Computed values

Crystal	Case	Theory	Remark	Result
Mg at the Cu(111)/Ti(0001) coincidence interface	most stable site, one solute atom per 0.66 nm², matched at 4:3 surface cells, rotated by 30°, Ti strained by -0.6% and -0.6%	r2SCAN	an idealized interface, with no sites tried inside the Ti	shortest Mg-Cu distance from the solute 2.55 Å; Bader charge of the Mg solute 1.58 e; Voronoi volume of the Mg solute 12.3 Å³
Mg substituting for Cu at the (101)[010] symmetric tilt grain boundary in θ-CuAl2	most stable site, one solute atom per 0.92 nm²	r2SCAN	a lower structure of the clean boundary exists	shortest Mg-Cu distance from the solute 2.54 Å; shortest Mg-Al distance from the solute 2.67 Å; Voronoi volume of the Mg solute 17.0 Å³